DFT results

YAlSe$_{3}$ (2 0 -1) (space group Pm, monoclinic)
functional: r²SCAN+rVV10
remark: may be polar
surface energy: 0.44 J/m²

Mn3Fe (space group Immm), (010) surface
functional: r²SCAN
surface energy: 2.08 J/m²

Sc$_{2}$NiIr$_{5}$B$_{2}$ (space group P4/mbm, tetragonal)
functional: r²SCAN
volume: 13.1 Å³ per atom

CoP$_{3}$ skutterudite
functional: r²SCAN
density: 4.44 g/cm³
energy above competing phases: -120 meV/atom
cohesive energy: 4.23 eV/atom
states at Fermi level: 0.02 per eV per atom
observed: density 4.407 g/cm³ (x-ray)

LiCa$_{2}$Pd$_{3}$ (01-12) (space group R-3m, rhombohedral)
functional: r²SCAN
surface energy: 0.94 J/m²

KNb$_{3}$O$_{8}$ (space group Cmcm, orthorhombic)
functional: DD-r²SCANH with spin-orbit coupling
excess of the least direct gap over the band gap by DD-r2SCANH: 0.14 eV

ordered KTe$_{0.5}$S$_{1.5}$ (01-11) (space group P-3, trigonal)
functional: r²SCAN+rVV10
ionization energy: 4.82 eV

Ta$_{2}$V$_{3}$C$_{4}$ (space group C2/m, monoclinic)
functional: r²SCAN
bulk modulus: 249 GPa